Computed values

With HSE, we obtain for NbN (I4_1md) a clamped-ion dielectric permittivity ε(∞) of 20.3, a RI of 4.51, an optical birefringence of 0.128, a below-bandgap Fresnel reflectance of 0.406 and a clamped-ion polarisability of 4.49 Å³ per formula unit.
Calculations on Ba2MgAs2 (Cmc2_1) (at 600 K) with r²SCAN+rVV10 yield a lattice thermal conductivity κL of an individual 100 nm crystallite along the a axis of 1.1 W m-1 K-1, a grain-interior phonon thermal conductivity parallel to b at 100 nm grain size of 0.56 W m-1 K-1 and an intragrain lattice thermal conductivity along c for a grain size of 100 nm of 0.80 W m-1 K-1.
With r²SCAN, we obtain for PdIn6Ga2O8 (Fm-3m) (at 600 K) a cubic-to-harmonic force ratio in percent at classical thermal displacements of 23, a four-phonon percentage of the total scattering rate of heat-carrying phonons of 12 and a wave-like tunneling share of κL in percent of 9.
Calculations on DyPt4In4 (P6_3/mmc) with r²SCAN yield a phonon energy at 50% accumulation of the 77 K electrical resistivity of 9.3 meV.
Calculations on FeZrF6 (Immm) with r²SCAN+U yield a calculated band gap of 3.08 eV.
With r²SCAN, we obtain for MAX-phase Zr2InN a plasma frequency of 3.7 eV, a root-mean-square Fermi velocity of 0.48 ×10⁶ m/s, a total density of states at EF (spin up + spin down) of 0.41 per eV per atom, an electron-phonon coupling parameter λep of 0.42, an electron-phonon coupling parameter for transport of 0.42 and a λtr-weighted median phonon energy of 21 meV.
Calculations on BaC2 (C2/c) with r²SCAN yield a total (electronic + ionic) dielectric constant of 9.9.
Calculations on CdCl2-type NiCl2 (R-3m) (at 600 K) with r²SCAN+U+rVV10 yield a median group velocity of heat-carrying phonons along the direction of lowest thermal conductivity of 1.6 km/s and a median relaxation time τ of the heat carriers in the most thermally resistive direction of 11 ps.